Al₂CaSi₂ (space group P6₃/mmc); LDA; calculated band gap E_g 0.00 eV [expt.: Al2CaSi2 (Al2CaSi2 type, P-3m1): band gap 0 eV (a metal, no gap)]
Al₅Ta₃ (space group Pmmm); PBEsol; elastic-constant Debye temperature T_D 391.4 K